First-principles data

Q: What does hybrid DFT (HSE06) give for the point defect Ge_Se[0] in ordered GeSe0.5Te0.5 (space group No. 160) (28-atom supercell, elemental reference states) (remark: doubtful: it includes the strain energy of another functional's geometry)?
A: The defect formation energy is 1.8 eV.

Q: What does optB88-vdW give for a neutral Nb vacancy (site 2 of 2) in TaNb2VN4 (space group P3m1) (32-atom cell, from the pure elements) (remark: doubtful: it includes the strain energy of another functional's geometry)?
A: The defect formation energy is 3.5 eV.

Task: estimate the DFT (r2SCAN) result for the point defect V_Y[0] (site 1 of 2) in LaY4Al5 (space group No. 123) (40-atom supercell, elemental reference states).
Answer: defect formation energy 1.7 eV

Task: estimate the SOGGA11 result for the point defect V_Zr[0] (next to 4 Ge and 2 Si) in Zr3GeSi (space group No. 12) (30-atom supercell, elemental reference states) (remark: doubtful: it includes the strain energy of another functional's geometry).
Answer: defect formation energy 3.4 eV

Task: estimate the hybrid DFT (HSE06) result for the point defect Zr_i[0] in HfZrTiPd4As4 (space group No. 1) (33-atom supercell, elemental reference states) (remark: doubtful: it includes the strain energy of another functional's geometry).
Answer: defect formation energy -1.7 eV

Q: What does DFT (r2SCAN) give for the point defect V_Ir[0] in Mg3IrCu2 (space group No. 164) (48-atom supercell, elemental reference states)?
A: The defect formation energy is 1.0 eV.

Q: What does hybrid DFT (HSE06) give for the point defect V_Si[0] (site 3 of 3) in Mn3Fe8Si5 (space group No. 221) (32-atom supercell, elemental reference states) (remark: doubtful: it includes the strain energy of another functional's geometry)?
A: The defect formation energy is 0.8 eV.

Q: What does PET-OMat-S (machine-learned potential) give for the point defect Vac_V[0] in Nb3V2N5 (space group No. 187) (40-atom supercell, elemental reference states)?
A: The defect formation energy is 3.8 eV.

Q: What does r²SCAN+rVV10 give for the point defect Ni_P[0] in ZrNi4P2 (space group No. 136) (28-atom supercell, elemental reference states)?
A: The defect formation energy is 3.1 eV.

Task: estimate the hybrid DFT (HSE06) result for the point defect V_Hf[0] in Hf2TaGe6 (space group No. 21) (36-atom supercell, elemental reference states) (remark: doubtful: it includes the strain energy of another functional's geometry).
Answer: defect formation energy 3.8 eV

Q: What does DFT (PBEsol) give for the point defect O_i[0] in Mg2Pt6B (space group No. 123) (36-atom supercell, elemental reference states)?
A: The defect formation energy is -0.1 eV.

Q: What does vdW-DF-cx give for a neutral Sc-on-La antisite in Mg6LaSc (space group P4/mmm) (32-atom cell, from the pure elements) (remark: doubtful: it includes the strain energy of another functional's geometry)?
A: The defect formation energy is 0.4 eV.